[transition-state theory on optB88-vdW//r2SCAN+rVV10] a-Al2O3 slab with 7.2 surface OH per nm², WF6 adsorbed on a full inhibitor layer of acetic acid (bound by AcOH + OH* → C2H3O2* + H2O; 5.4 per nm²), less one molecule per cell,, in-plane cell area 1.11 nm², pressure of the gas 10 Pa (remark: not checked against measurements; one patch of a glass that a learned potential made; the reference layer relaxed to a lower form; the slab has a lower form; with estimated vibrations): log10 of the equilibrium site occupancy (fraction of sites) by the intact molecule at 400 °C, neglecting reactions = -7.5
[transition-state theory on rev-vdW-DF2//r2SCAN+rVV10] methylated amorphous SiO2 with 2.8 × 10¹⁴ Si-CH3/cm² and 1.4 × 10¹⁴ OH/cm² (SiOCH model), (ethylcyclopentadienyl)(pyrrolyl)ruthenium adsorbed, in-plane cell area 1.45 nm², pressure of the gas 10 Pa (remark: not checked against measurements; one patch of a glass that a learned potential made; the slab may have a lower form): log10 of the equilibrium site occupancy (fraction of sites) by the intact molecule at 250 °C, neglecting reactions = -5.4
[transition-state theory on HSE06-D3(BJ)//r2SCAN+rVV10] a-HfO2 slab with 6.7 surface OH per nm², HfCl4 adsorbed on a full inhibitor layer of 2,2,6,6-tetramethyl-3,5-heptanedione (enol) (bound by Hthd + OH* → C11H19O2* + H2O; 1.7 per nm²), in-plane cell area 1.19 nm², pressure of the gas 10 Pa (remark: not checked against measurements; one patch of a glass that a learned potential made; with estimated vibrations): log10 of the equilibrium site occupancy (fraction of sites) by the intact molecule at 250 °C, neglecting reactions = -7.7
[transition-state theory on rev-vdW-DF2//r2SCAN+rVV10] bare TiN(100), tetrakis(dimethylamido)hafnium adsorbed on a full inhibitor layer of butylphosphonic acid (bound by BuPO3H2 → PC4H10O3* + ½ H2; 5.6 per nm²), 1.78 nm² cell, gas at 10 Pa (remark: not checked against measurements; its electronic state is in doubt; with estimated vibrations): log10 of the equilibrium site occupancy (fraction of sites) by the intact molecule at 250 °C, neglecting reactions = -11.5
[transition-state theory on optB88-vdW//r2SCAN+rVV10] amorphous Si3N4, surface groups: 4.3 NH2/nm² + 4.3 NH/nm², RuO4 adsorbed on a full inhibitor layer of butanal (bound by butanal → C4H8O*; 0.9 per nm²), in-plane cell area 1.16 nm², pressure of the gas 10 Pa (remark: not checked against measurements; one patch of a glass that a learned potential made; the slab has a lower form; with estimated vibrations): log10 of the equilibrium site occupancy (fraction of sites) by the intact molecule at 250 °C, neglecting reactions = -4.3
[transition-state theory on optB88-vdW//r2SCAN+rVV10] clean W(110) surface, MoCl5 adsorbed on a full inhibitor layer of 2,2,6,6-tetramethyl-3,5-heptanedione (enol) (bound by Hthd → C11H19O2* + ½ H2; 1.3 per nm²), in-plane cell area 1.48 nm², pressure of the gas 10 Pa (remark: not checked against measurements; with estimated vibrations): log10 of the equilibrium site occupancy (fraction of sites) by the intact molecule at 400 °C, neglecting reactions = 0.0
[transition-state theory on rev-vdW-DF2//r2SCAN+rVV10] clean Ru(0001) surface, triethylaluminium adsorbed on a full inhibitor layer of aniline (bound by aniline → C6H6N* + ½ H2; 1.9 per nm²), less one molecule per cell,, in-plane cell area 1.57 nm², pressure of the gas 10 Pa (remark: not checked against measurements; with estimated vibrations): log10 of the equilibrium site occupancy (fraction of sites) by the intact molecule at 250 °C, neglecting reactions = 0.0
[transition-state theory on r2SCAN+rVV10] Cu2O(100) model of the Cu native oxide, with 5.6 bridging OH sites per nm², (1-ethyl-1,4-cyclohexadiene)(ethylbenzene)ruthenium adsorbed, in-plane cell area 1.43 nm², pressure of the gas 10 Pa (remark: not checked against measurements; crowded by its periodic images): log10 of the equilibrium site occupancy (fraction of sites) by the intact molecule at 250 °C, neglecting reactions = -3.9
[transition-state theory on r2SCAN+rVV10] clean Cu(111) surface, bis(cyclopentadienyl)ruthenium adsorbed on a full inhibitor layer of butanethiol (bound by BuSH → C4H9S* + ½ H2; 6.1 per nm²), less one molecule per cell,, in-plane cell area 1.48 nm², pressure of the gas 10 Pa (remark: not checked against measurements; with estimated vibrations): log10 of the equilibrium site occupancy (fraction of sites) by the intact molecule at 250 °C, neglecting reactions = -8.4
[transition-state theory on ωB97M-V//r2SCAN+rVV10] 2×1-reconstructed Si(100) with both atoms of each dimer terminated by one H apiece, SiHCl3 adsorbed, in-plane cell area 1.18 nm², pressure of the gas 10 Pa (remark: not checked against measurements): log10 of the equilibrium site occupancy (fraction of sites) by the intact molecule at 250 °C, neglecting reactions = -9.0
[transition-state theory on rev-vdW-DF2//r2SCAN+rVV10] a-TiO2 slab with 4.1 surface OH per nm², HfCl4 adsorbed on a full inhibitor layer of trimethoxy(propyl)silane (bound by Si(nPr)(OMe)3 + H* → SiC5H13O2* + CH4O; 2.0 per nm²), less one molecule per cell,, in-plane cell area 1.46 nm², pressure of the gas 10 Pa (remark: not checked against measurements; one patch of a glass that a learned potential made; with estimated vibrations): log10 of the equilibrium site occupancy (fraction of sites) by the intact molecule at 250 °C, neglecting reactions = -0.1